Ca5(BO3)3F [Cm]; DFT-PBEsol; heat of formation -3.06 eV atom⁻¹
Tl2O [R-3m, No. 166]; PET-MAD (a learned potential that was trained on r2SCAN), at its own relaxed structure and not DFT's; heat of formation -0.68 eV atom⁻¹ [experiment: formation enthalpy = -178 kJ/mol (hexagonal, 298 K)]
ZrSi2 [Cmcm]; PET-OMat (a learned potential that was trained on PBE), at its own relaxed structure and not DFT's; heat of formation -0.65 eV atom⁻¹ [experiment: formation enthalpy = -159 kJ/mol (C49, 298 K)]
ReCl3 [R-3m, No. 166]; vdW-DF2; heat of formation -0.92 eV atom⁻¹ [experiment: formation enthalpy = -264 kJ/mol, or -0.684 eV/atom (298 K)]
Fe2P-type Pt2Ge [P-62m, No. 189]; PBE+D3; heat of formation -0.38 eV atom⁻¹
La5Si3 [I4/mcm]; BEEF-vdW; heat of formation -0.59 eV atom⁻¹
InBr3 [C2/m, No. 12]; BEEF-vdW; heat of formation -0.85 eV atom⁻¹ [experiment: formation enthalpy = -428.9 kJ/mol (298 K)]
RbPb2Cl5 [P21/c]; r2SCAN+rVV10; heat of formation -1.70 eV atom⁻¹
monoclinic Ga2Se3; DFT-r2SCAN; heat of formation -0.70 eV atom⁻¹ [experiment: Ga2Se3 (phase not stated): formation enthalpy = -406 kJ/mol, or -0.841 eV/atom (298 K, emf cell)]
Li2B4O7 [I4_1cd, No. 110]; vdW-DF-cx; heat of formation -2.49 eV atom⁻¹ [experiment: formation enthalpy = -804 kcal/mol (298 K)]
orthorhombic SrH2; r2SCAN+rVV10; heat of formation -0.69 eV atom⁻¹ [experiment: formation enthalpy = -177 kJ/mol, or -0.611 eV/atom (α, PbCl2 type, 298 K)]
α-CdSO4; RPBE; heat of formation -1.19 eV atom⁻¹ [experiment: formation enthalpy = -926.17 kJ/mol (298 K)]